At the LC-ωPBE-D3(BJ)/SMD//B3LYP-D4 level, the aqueous cleavage of the Si-N bond of Si(NH2)3-NHBH2 (a cluster model of SiBN) by HF2⁻ (3 further explicit waters, etchant at 1 mol/L, an alternative to the lowest path found, associative path) (remark: this method missed its lab check; ωB97M-V's Si-N barriers are far below those from measured etch rates) shows a ΔG‡ at 25 °C (maximum rise in G from the reactants or any prior minimum) of 98.3 kJ mol⁻¹. At the PBE0-D3(BJ)/SMD//B3LYP-D4 level, F⁻ attack on a GeCl3-OGeH3 cluster representing GeO2 with Ge–O bond rupture in aqueous medium (3 additional explicit water molecules, 1 M etchant, associative pathway, not the lowest path found) (remark: this method missed its lab check) shows a ΔG‡ at 25 °C (maximum rise in G from the reactants or any prior minimum) of 54.4 kJ mol⁻¹.